| compound | space group | system | method | remark | isotropic HFCC of ²⁹Si [MHz] | axial spin-dipolar term b of the ²⁹Si A-tensor (A∥ = a_iso + 2b) [MHz] |
|---|---|---|---|---|---|---|
| diamond cubic Si | Fd-3m | interstitial Ta, charge +2, spin 3/2, about Td symmetry, nucleus: Si with 4 Si at 2.35 to 2.36 Å, 5.96 Å from the atom with the most spin, mean of 12 alike | r2SCAN on HSE06 geometries | sensitive to the k-mesh; the isotropic part lacks core polarization | -2.59 | -0.41 |